HSE predicts that the point defect Mg_Zn in amorphous InGaZnO4 (remark: this method failed its lab check; a learned potential made the glass; the carrier often lies away from the defect) has a σ[ε(+1/0)] over sites, level referenced to the VBM of 0.16 eV. r²SCAN predicts that amorphous germanium-arsenic-sulfur (29 at.% Ge, 16 at.% As and 55 at.% S) (remark: a learned potential made the glass) has a static relative permittivity εr of 9.073. r2SCAN+rVV10 gives amorphous germanium-silicon-tellurium-sulfur (19 at.% Ge, 30 at.% Si, 14 at.% Te and 37 at.% S) (remark: a learned potential made the glass; this method failed its lab check; its conductivities tend to be low) a harmonic Allen-Feldman heat conductivity at room temperature of 0.200 W/(m K) and a 300 K thermal diffusivity of 0.150 mm²/s. HSE predicts that Au on Ta's site in amorphous Ta2O5 (remark: this method missed its lab check; a learned potential made the glass; only 2 of 6 sites gave a value) has a spread (1σ) across sites of the vertical defect level above Ev for charge -1 to 0 of 0.52 eV. r2SCAN+rVV10 gives amorphous IGZO (Zn:In:Ga = 43:30:27) (remark: a learned potential made the glass) a phonon heat capacity Cv(100 K) in the harmonic approximation of 0.202 J/(g K), a phonon heat capacity Cv(150 K) in the harmonic approximation of 0.290 J/(g K), a phonon heat capacity Cv(200 K) in the harmonic approximation of 0.356 J/(g K), a phonon heat capacity Cv(250 K) in the harmonic approximation of 0.405 J/(g K), a phonon heat capacity Cv(300 K) in the harmonic approximation of 0.440 J/(g K) and a phonon heat capacity Cv(400 K) in the harmonic approximation of 0.483 J/(g K). r2SCAN+rVV10 gives amorphous Si33.4Al4.6O39.1N23 (remark: a learned potential made the glass) a material density of 2.71 g/cm³. r2SCAN+rVV10 predicts that amorphous Si37As33Se30 (remark: a learned potential made the glass; this method failed its lab check; its conductivities tend to be low) has an Allen-Feldman thermal conductivity at 600 K of 0.201 W/(m K). r2SCAN+rVV10 predicts that amorphous Nb26Pb16Te58 oxide (remark: a learned potential made the glass; this method failed its lab check; its conductivities tend to be low) has a harmonic Allen-Feldman heat conductivity at room temperature of 0.522 W/(m K) and a 300 K thermal diffusivity of 0.256 mm²/s. r²SCAN gives amorphous ZTO (Sn:Zn = 65:35) (remark: a learned potential made the glass) a static relative permittivity εr of 14.385. r2SCAN+rVV10 gives amorphous Hf25.8Al7.9Si6O30.2N30.2 (remark: a learned potential made the glass) a material density of 8.03 g/cm³. r2SCAN+rVV10 gives amorphous indium-gallium-selenium-sulfur (20 at.% In, 8 at.% Ga, 6 at.% Se and 66 at.% S) (remark: a learned potential made the glass) a phonon heat capacity Cv(100 K) in the harmonic approximation of 0.257 J/(g K), a phonon heat capacity Cv(150 K) in the harmonic approximation of 0.331 J/(g K), a phonon heat capacity Cv(200 K) in the harmonic approximation of 0.373 J/(g K), a phonon heat capacity Cv(250 K) in the harmonic approximation of 0.399 J/(g K), a phonon heat capacity Cv(300 K) in the harmonic approximation of 0.415 J/(g K) and a phonon heat capacity Cv(400 K) in the harmonic approximation of 0.432 J/(g K). r2SCAN+rVV10 gives amorphous Mg/La-doped HfO2 (16 cation % Mg and 5 cation % La) (remark: a learned potential made the glass) a material density of 8.60 g/cm³. HSE predicts that the point defect Si_O in amorphous HfO2 (site-to-site average) (remark: this method missed its lab check; a learned potential made the glass) has a vertical charge transition level above the VBM, charge +1 to +2 of 2.22 eV, a +1 → +2 charge transition level below the conduction band bottom, atoms fixed in the relaxed structure of charge state +1 of 3.44 eV, a vertical charge transition level above the VBM, charge +1 to 0 of 4.52 eV, a +1 → 0 charge transition level below the conduction band bottom, atoms fixed in the relaxed structure of charge state +1 of 1.13 eV, a vertical charge transition level above the VBM, charge 0 to +1 of 2.75 eV and a 0 → +1 charge transition level below the conduction band bottom, atoms fixed in the relaxed structure of charge state 0 of 2.90 eV. r2SCAN+rVV10 gives amorphous Al-Ti-Si-La-O (cation ratio Al:Ti:Si:La = 44:33:17:6) (remark: a learned potential made the glass; this method failed its lab check; its conductivities tend to be low) an Allen-Feldman thermal conductivity at 600 K of 1.32 W/(m K). r2SCAN with HSE06's shift gives amorphous arsenic-antimony-sulfur (29 at.% As, 35 at.% Sb and 36 at.% S) (remark: a learned potential made the glass) a refractive index n at λ = 1550 nm of 3.581. r2SCAN with HSE06's shift predicts that amorphous Ti15Bi9Si5Te71 oxide (remark: a learned potential made the glass) has a calculated Tauc bandgap Eg of 3.627 eV and a refractive index n at λ = 633 nm of 2.213.